{"compound": "B2NP (11-20) surface", "space_group": "R3m", "system": "5.8 Å slab", "method": "PBE", "ionization energy [eV]": 5.34}
{"compound": "anti-Ruddlesden–Popper Bi2Ca4O", "method": "PBE", "calculated band gap [eV]": 0.80}
{"compound": "BiNa2SbO6", "space_group": "R3", "system": "Na-site Mg (site 2 of 2), substitution level 1/8", "method": "PBEsol", "remark": "doubtful: it includes the strain energy of another functional's geometry", "substitution energy [eV]": -1.83}
{"compound": "ordered Ge0.5Si0.5O2 (1 0 0) surface", "space_group": "Pmn21", "system": "4.2 Å slab", "method": "optB88-vdW", "remark": "doubtful: it includes the strain energy of another functional's geometry", "surface energy [J/m²]": 2.39}
{"compound": "Al3ScO6 (10-10) surface", "space_group": "P-3m1", "system": "8.2 Å slab", "method": "PBEsol", "ionization energy [eV]": 6.36}
{"compound": "Rb2TeCl6", "space_group": "Fm-3m", "method": "r2SCAN", "static dielectric constant": 8.3}
{"compound": "ordered Ga0.5Al0.5N (11-20) surface", "space_group": "P3m1", "system": "9.5 Å slab", "method": "PBE", "mean distance to the nearest neighbour [Å]": 1.876, "distance between the film's outermost nuclei [Å]": 8.053, "shortest distance between two atoms [Å]": 1.803}
{"compound": "TiSb2", "space_group": "I4/mcm", "method": "r2SCAN", "remark": "doubtful", "density of states within about 0.2 eV of the Fermi level [states/eV per atom]": 0.252}
{"compound": "Al2CuCo", "space_group": "Cmmm", "method": "r2SCAN", "remark": "doubtful", "density of states within about 0.4 eV of the Fermi level [states/eV per atom]": 0.564}
{"compound": "TaHfSi4", "space_group": "P21/m", "method": "PET-MAD-S 1.6 (machine-learned potential)", "volume [Å³ per atom]": 15.3}
{"compound": "ordered Sn0.5Si0.5 (1 0 0) surface", "space_group": "Pmma", "system": "H-capped slab of thickness 4.2 Å", "method": "PBE", "distance between the film's outermost nuclei other than H [Å]": 2.132, "shortest distance between two atoms other than H [Å]": 2.347}
{"compound": "SnCdAs2", "space_group": "R-3m", "system": "Sn-site Ga, substitution level 1/7", "method": "PBEsol", "density of states within about 0.4 eV of the Fermi level [states/eV per atom]": 0.515}
{"compound": "wurtzite GaAs (11-20) surface", "space_group": "P63mc", "system": "8.0 Å slab", "measured": "GaAs (F-43m): electron affinity 4.07 eV (300 K)", "method": "HSE06", "electron affinity [eV]": 3.50}
{"compound": "SnSi5C3Ge3", "space_group": "Cm", "system": "Ge-site P (site 2 of 3), doped with 8.33% phosphorus", "method": "PBE+D3", "density of states within about 0.4 eV of the Fermi level [states/eV per atom]": 0.138}
{"compound": "IrWO4", "space_group": "P-421m", "method": "PBE", "density of states within about 0.4 eV of the Fermi level [states/eV per atom]": 0.459}
{"compound": "FeGa", "space_group": "Pm-3m", "system": "(110) surface, 6.1 Å film", "method": "PBEsol", "density of states within about 0.2 eV of the Fermi level [states/eV per atom]": 1.157, "spin polarisation near the Fermi level [%]": -57.85, "largest spin moment on one atom [μB]": 1.948}